Computed values

- film of monoclinic HfSe3(10-1) on rhombohedral InF3(10-14): r2SCAN+rVV10 interface separation energy 0.810 J/m2, shortest nearest-neighbor distance across the interface 2.07 angstrom, interfacial dipole -0.487 eV
- cubic CoGa(110)/rhombohedral KNdTe2(0001): r2SCAN+rVV10 with HSE06 band edges (remark: this method failed a lab check: a barrier's change between two metals on one substrate; 4f levels left out) Schottky barrier to the conduction band 1.77 eV, Schottky barrier to the valence band -0.184 eV
- film of cubic Cs2PbCl6(110) on cubic BaSnO3(110): r2SCAN+rVV10 interface separation energy 0.696 J/m2, shortest nearest-neighbor distance across the interface 2.10 angstrom, interfacial dipole -0.355 eV
- hexagonal BaTiSi3O9(0001)/cubic GaAs(111)B interface: r2SCAN+rVV10 with HSE06 band edges valence band offset of BaTiSi3O9 with respect to GaAs -3.11 eV, conduction band offset of BaTiSi3O9 with respect to GaAs 0.655 eV
- film of cubic ScF3(100) on cubic RuS2(100): r2SCAN+rVV10 interface separation energy 0.809 J/m2, shortest nearest-neighbor distance across the interface 2.13 angstrom, interfacial dipole 1.03 eV
- rhombohedral SrNiF6(10-10)/tetragonal BaSe3(100) interface: r2SCAN+rVV10 with HSE06 band edges valence band offset of SrNiF6 with respect to BaSe3 -2.94 eV, conduction band offset of SrNiF6 with respect to BaSe3 -0.959 eV
- Pm-3m LaAlO3(110) on F-43m InP(110): r2SCAN+rVV10 interface separation energy 0.551 J/m2, shortest nearest-neighbor distance across the interface 2.15 angstrom, interfacial dipole -0.212 eV
- Si-terminated La2SiO5(010) (X1 oxyorthosilicate structure)–Au(111) interface: r2SCAN+rVV10 with HSE06 band edges Schottky barrier to the conduction band 3.24 eV
- P-6m2 NbN(10-10) on P-4m2 Ga2AsP(100) [zincblende (110)]: r2SCAN+rVV10 shortest nearest-neighbor distance across the interface 1.76 angstrom, interfacial dipole 1.67 eV
- film of tetragonal V3S(110) on cubic MgO(100): r2SCAN+rVV10 shortest nearest-neighbor distance across the interface 2.14 angstrom, interfacial dipole 1.56 eV
- tetragonal MgGeP2(110)/hexagonal InGaO3(10-12) interface: r2SCAN+rVV10 with HSE06 band edges valence band offset of MgGeP2 with respect to InGaO3 2.20 eV, conduction band offset of MgGeP2 with respect to InGaO3 0.988 eV
- film of cubic Co2FeAl(110) on cubic Al(110): r2SCAN+rVV10 interface separation energy 3.58 J/m2, shortest nearest-neighbor distance across the interface 2.38 angstrom, work function of Co2FeAl minus that of Al 0.653 eV